Computed values

Li2Mn3S4 (Pban) by r2SCAN+rVV10 → maximum local magnetic moment 4.06 μ_B, magnetic polarization J 0.00 T, lowest energy among non-FM spin configurations, referenced to FM -328 meV per magnetic atom